Computed values

We ran DFT-PBEsol on NaBeBi in P63/mmc and found that its volume is 24.2 Å³/atom. We ran DFT-r2SCAN on C54 titanium digermanide (ε_[001] = -0.5%, uniaxial) and found that its lowest optical phonon at the zone centre (negative if imaginary) is 96.45 cm⁻¹.